First-principles data

We ran PBEsol0 on Rb2CaZnF6 (Fm-3m) and found that its computed lowest direct bandgap is 8.905 eV.